DFT results

At the PBEsol level, a neutral Fe-on-vanadium antisite in VFe₆Ir in No. 123 (32-atom cell, from the pure elements) (remark: doubtful) shows a defect formation energy of 0.44 eV.